Within LDA, tetragonal Sr$_4$Zn (space group I4/mmm, No. 139) ((100) in-plane biaxial strain of +2.4%) is found to have a volume of 37.9 A^3/atom.